Computed values

La₃Y₁₃O₂₄ (space group P1, #1) | DFT-r2SCAN | nearest neighbours (Y–O): 2.24 Å | nearest neighbours (La–O): 2.34 Å
Ti₃CoN (space group Cmcm, #63) | DFT-r2SCAN | nearest neighbours (Ti–N): 2.08 Å | nearest neighbours (Ti–Co): 2.46 Å
Zr₃Ru₂IrGa₃ (space group P6̄2m, #189) | DFT-r2SCAN | nearest neighbours (Ir–Ga): 2.57 Å | nearest neighbours (Ru–Ga): 2.67 Å | nearest neighbours (Zr–Ru): 2.78 Å
Dy₂FeGa₈ (space group P4/mmm, #123) | DFT-r2SCAN | nearest neighbours (Fe–Ga): 2.48 Å | nearest neighbours (Ga–Ga): 2.60 Å | nearest neighbours (Dy–Ga): 2.98 Å
MgMnIrO6 (space group P-31c) | r²SCAN+U | nearest neighbours (Mn–O): 1.92 Å | nearest neighbours (Ir–O): 1.93 Å | nearest neighbours (Mg–O): 2.01 Å
YPdPtAu (space group Pmmm, #47) | DFT-r2SCAN | nearest neighbours (Pt–Au): 2.90 Å | nearest neighbours (Y–Pd): 2.90 Å
Ba₂SrMg (space group P4mm, #99) | DFT-r2SCAN | nearest neighbours (Sr–Mg): 3.63 Å | nearest neighbours (Ba–Mg): 3.77 Å | nearest neighbours (Ba–Ba): 4.36 Å
SrCa₄Zn (space group P4/mmm, #123) | DFT-r2SCAN | nearest neighbours (Ca–Zn): 3.22 Å | nearest neighbours (Ca–Ca): 3.46 Å | nearest neighbours (Sr–Sr): 3.84 Å